Simulation summary

* MgZrPd2Bi2 [I-42d]: r²SCAN Re ε$_r$ at 633 nm wavelength 15, absorptive part ε$_2$ of the complex permittivity for 633 nm light 21
* YScMgIn [F-43m, No. 216]: r²SCAN Re ε$_r$ at 633 nm wavelength -1.4, absorptive part ε$_2$ of the complex permittivity for 633 nm light 20
* Nb$_4$InGeC$_2$ [P-6m2, No. 187]: r²SCAN Re ε$_r$ at 633 nm wavelength 6.7, absorptive part ε$_2$ of the complex permittivity for 633 nm light 18
* VAgSb [P4/nmm, No. 129]: r²SCAN Re ε$_r$ at 633 nm wavelength 3.1, absorptive part ε$_2$ of the complex permittivity for 633 nm light 17
* BaRh$_2$GaGe [I4mm, No. 107]: r²SCAN Re ε$_r$ at 633 nm wavelength 1.3, absorptive part ε$_2$ of the complex permittivity for 633 nm light 16
* NiCo$_3$Se$_8$ [C2/m, No. 12]: r2SCAN+rVV10 Re ε$_r$ at 633 nm wavelength 0.42, absorptive part ε$_2$ of the complex permittivity for 633 nm light 17
* YNi$_5$Si$_2$ [Immm, No. 71]: r²SCAN Re ε$_r$ at 633 nm wavelength -7.7, absorptive part ε$_2$ of the complex permittivity for 633 nm light 18
* Y$_4$Rh$_5$In [P4/mmm, No. 123]: r²SCAN Re ε$_r$ at 633 nm wavelength -3.4, absorptive part ε$_2$ of the complex permittivity for 633 nm light 12
* CrFe$_4$Ir [F-43m, No. 216]: r²SCAN Re ε$_r$ at 633 nm wavelength -2.8, absorptive part ε$_2$ of the complex permittivity for 633 nm light 23
* SrNb$_6$Sn$_6$ [P6/mmm, No. 191]: r²SCAN Re ε$_r$ at 633 nm wavelength 3.5, absorptive part ε$_2$ of the complex permittivity for 633 nm light 18
* BaPd$_2$Sn$_5$ [Immm, No. 71]: r²SCAN Re ε$_r$ at 633 nm wavelength -12, absorptive part ε$_2$ of the complex permittivity for 633 nm light 21
* La2Pt4AgZn3 [P-4m2]: r²SCAN Re ε$_r$ at 633 nm wavelength -5.6, absorptive part ε$_2$ of the complex permittivity for 633 nm light 16
* Y$_3$ZnC [Pm-3m, No. 221]: r²SCAN Re ε$_r$ at 633 nm wavelength 11, absorptive part ε$_2$ of the complex permittivity for 633 nm light 11
* Zr3NiIr2Zn2Al [Amm2]: r²SCAN Re ε$_r$ at 633 nm wavelength 5.1, absorptive part ε$_2$ of the complex permittivity for 633 nm light 24
* Cd$_6$RhO$_8$ [Fm-3m, No. 225]: r²SCAN Re ε$_r$ at 633 nm wavelength 5.6, absorptive part ε$_2$ of the complex permittivity for 633 nm light 1.3
* BaAgTe$_2$ [P4/nmm, No. 129]: r2SCAN+rVV10 Re ε$_r$ at 633 nm wavelength 4.4, absorptive part ε$_2$ of the complex permittivity for 633 nm light 1.3
* AuGe$_5$Se$_4$ [I4/mmm, No. 139]: r²SCAN Re ε$_r$ at 633 nm wavelength -4.8, absorptive part ε$_2$ of the complex permittivity for 633 nm light 48
* SrLa$_3$Pd$_8$ [P3m1, No. 156]: r²SCAN Re ε$_r$ at 633 nm wavelength 1.2, absorptive part ε$_2$ of the complex permittivity for 633 nm light 21
* BaSr2Pt [Cmcm]: r2SCAN+rVV10 Re ε$_r$ at 633 nm wavelength -5.3, absorptive part ε$_2$ of the complex permittivity for 633 nm light 10
* Pt$_6$InAs [P4/mmm, No. 123]: r²SCAN Re ε$_r$ at 633 nm wavelength 3.3, absorptive part ε$_2$ of the complex permittivity for 633 nm light 33
* Cu$_2$AgAu [Cm, No. 8]: r²SCAN Re ε$_r$ at 633 nm wavelength -11, absorptive part ε$_2$ of the complex permittivity for 633 nm light 6.7
* YMg$_5$Ag$_6$ [P2/m, No. 10]: r²SCAN Re ε$_r$ at 633 nm wavelength -18, absorptive part ε$_2$ of the complex permittivity for 633 nm light 15
* Ca$_4$Pd$_3$Ag$_2$ [C2/m, No. 12]: r²SCAN Re ε$_r$ at 633 nm wavelength -7.0, absorptive part ε$_2$ of the complex permittivity for 633 nm light 11
* Pd$_6$Sb$_2$As [P-62m, No. 189]: r²SCAN Re ε$_r$ at 633 nm wavelength -5.6, absorptive part ε$_2$ of the complex permittivity for 633 nm light 20
* Zr$_5$Pd$_4$Zn [P4/mmm, No. 123]: r²SCAN Re ε$_r$ at 633 nm wavelength -9.1, absorptive part ε$_2$ of the complex permittivity for 633 nm light 13
* cubic VFeSb: r²SCAN Re ε$_r$ at 633 nm wavelength 14, absorptive part ε$_2$ of the complex permittivity for 633 nm light 14
* Th$_2$Ga$_2$Te [R-3m, No. 166]: r2SCAN+rVV10 Re ε$_r$ at 633 nm wavelength 1.6, absorptive part ε$_2$ of the complex permittivity for 633 nm light 15
* ZrCu$_7$In$_5$ [Imm2, No. 44]: r²SCAN Re ε$_r$ at 633 nm wavelength -3.3, absorptive part ε$_2$ of the complex permittivity for 633 nm light 19
* Ni$_5$Ir [P-62m, No. 189]: r²SCAN Re ε$_r$ at 633 nm wavelength -13, absorptive part ε$_2$ of the complex permittivity for 633 nm light 31
* Y$_2$Ir$_4$AlSi$_3$ [P-4m2, No. 115]: r²SCAN Re ε$_r$ at 633 nm wavelength -0.12, absorptive part ε$_2$ of the complex permittivity for 633 nm light 16
* Ho3Cu4Sn4 [C2/m]: r²SCAN Re ε$_r$ at 633 nm wavelength 6.4, absorptive part ε$_2$ of the complex permittivity for 633 nm light 18
* CrCo$_5$P [P4/mmm, No. 123]: r²SCAN Re ε$_r$ at 633 nm wavelength -2.9, absorptive part ε$_2$ of the complex permittivity for 633 nm light 36